DFT results

the transition state of hydrogen in-diffusion at the (100) surface of copper (between the most favorable site in the first 2.15 Å below the surface and the most favorable one 2.15–4.3 Å down, 1.7 H atoms/nm²) was studied in rev-vdW-DF2, where its smaller of the two hydrogen normal-mode frequencies transverse to the reaction path with the host immobilized equals 1332 cm-1 and its ν⊥(H) (higher of two modes perpendicular to the path, fixed host) equals 1455 cm-1.
one hydrogen atom introduced into the amorphous MoN structure (one cell, ground-state site, nearby Mo at 1.84, 1.94 and 2.24 Å) was studied in r2SCAN (remark: a learned potential made the glass), where its H vib. freq. (lowest of 3, fixed host) equals 531 cm-1, its partial-Hessian vibrational frequency (only the H atom displaced, middle of three modes) equals 923 cm-1 and its H vib. freq. (highest of 3, fixed host) equals 1489 cm-1.